First-principles data

When wurtzite ZnO co-doped with Na (8.33% of cation sites) and B (8.33% of cation sites) (no applied stress, one SQS realization with cell contents Zn40Na4B4O48) is calculated with r²SCAN (remark: the same calculation in r2SCAN+rVV10 missed its lab check), the ε∞ (E ⊥ c) is 3.96 and the electronic dielectric constant along [0001] is 4.03.
When w-Zn0.67Mg0.33O:Ca with Ca at 16.7% of cation sites (no applied stress, one SQS realization with cell contents Zn24Mg16Ca8O48) is calculated with GGA-PBEsol (remark: the same calculation in r2SCAN+rVV10 missed its lab check), the ε∞ (E ⊥ c) is 3.84 and the electronic dielectric constant along [0001] is 3.92.
We ran HSE on wurtzite ZnO with Sn on 2.08% of the cation sites and compensating vacancies on 2.08% of the cation sites (stress-free, one quasi-random Zn46SnO48 cell) (remark: the same calculation in r2SCAN+rVV10 missed its lab check) and found that its ε∞ (E ⊥ c) is 3.71 and its electronic dielectric constant along [0001] is 3.77.
We ran r2SCAN+rVV10 on wurtzite Zn0.67Mg0.33O with Si on 2.08% of the cation sites and compensating vacancies on 2.08% of the cation sites (stress-free, one quasi-random Zn30Mg16SiO48 cell) (remark: this method missed its lab check) and found that its ε∞ (E ⊥ c) is 3.61 and its electronic dielectric constant along [0001] is 3.67.